* amorphous InGaZnO4 of low density (4.75 g/cm³), Zn atom (bonded to 4 O; 2.90 Å from the defect) at interstitial H (charge +1; as a hydroxyl; nearest metals Zn at 2.4 Å, In at 2.5 Å, Zn at 2.8 Å, Zn at 2.9 Å and Ga at 3.2 Å): LAK on r2SCAN geometries (remark: such values missed their lab check; a learned potential made the glass; includes a lasting rearrangement of the glass) ⁶⁷Zn NMR quadrupolar coupling parameter C_Q -19.9 MHz